DFT results

Crystal  Space group  System  Method  E_surf [J m⁻²]
(101)-oriented Mg₅Y surface  P4/mmm  6.7 Å film  PET-MAD-S 1.6 (machine-learned potential)  0.90
(001)-oriented TiIrGe surface  Pnma  7.3 Å film  SevenNet-l3i5 (machine-learned potential)  1.46